First-principles data

When ZnGa2AsPO7 (R3) is calculated with HSE06, the D_calc is 4.298 g/cm³, the mean distance to the closest neighbouring atom is 1.759 Å, the unit-cell parameter a is 4.990 Å, the cell length c is 22.73 Å and the average distance from the Zn site to its 6 nearest neighbors is 2.227 Å.
We ran rev-vdW-DF2 on triclinic Au1 H1 O1 (P-1) and found that its D_calc is 8.249 g/cm³, its mean distance to the closest neighbouring atom is 1.577 Å, its unit-cell parameter a is 2.869 Å, its cell length b is 3.796 Å, its cell length c is 8.642 Å and its average distance from the Au site to its 3 nearest neighbors is 2.062 Å.
We ran r2SCAN on tetragonal Hg4 Se1 Sn1 Te4 (I4/mmm) and found that its D_calc is 8.932 g/cm³, its mean distance to the closest neighbouring atom is 3.007 Å, its unit-cell parameter a is 4.251 Å, its cell length c is 31.07 Å and its average distance from the Hg site to its 6 nearest neighbors is 3.044 Å.
We ran PBEsol on LaMnIrP2 (F222) and found that its D_calc is 8.999 g/cm³, its mean distance to the closest neighbouring atom is 2.408 Å, its unit-cell parameter a is 5.573 Å, its cell length b is 10.66 Å, its cell length c is 16.69 Å and its average distance from the Ir site to its 4 nearest neighbors is 2.340 Å.